DFT results

With RPBE ΔSCF on r²SCAN+rVV10 geometries, we obtain for a surface Cu atom (bonded to 9 Cu, and to Si of the adsorbate; level with the adsorbate-free surface's top heavy atom; Cu-Cu 2.49 to 2.58 Å, Cu-adsorbate Si 2.31 Å; one of 2 alike) beside the adsorbed product of the step SiMe3* → SiMe2* + Me* (earlier: SiMe3(NMe2) dissociates at its bond to NMe2) on adsorbate-free Cu(111) (adsorbate coverage of 1.14 per nm²) (remark: its lab check passed, but had no case like this; the product may have lower forms) a Cu 2p3/2 core-level binding energy relative to E_F (calibrated against one experimental peak) of 933.06 eV and a Cu 2p3/2 binding energy shift relative to the substrate peak of 0.25 eV.